Calculated properties

compound	space group	method	result
MnTe3Th	Cmcm	r2SCAN+rVV10	hole effective mass along the c axis 0.18 mₑ; hole effective mass along a 0.59 mₑ; b-axis hole mass m_h,b 0.61 mₑ
Er4O7S3Si2	I41/amd	r2SCAN	hole effective mass in the ab plane 1.9 mₑ; hole effective mass along the c axis 1.8 mₑ
GeNb2O6	Cc	r2SCAN	hole effective mass m_h* at 40° from the (100) normal 0.92 mₑ; m* of holes at 40° from the c-axis 3.7 mₑ; b-axis hole mass m_h,b 8.6 mₑ
AgGeF5	C2/c	r2SCAN	hole effective mass at 19° from the c* axis 32 mₑ; hole effective mass at 19° from the a axis 47 mₑ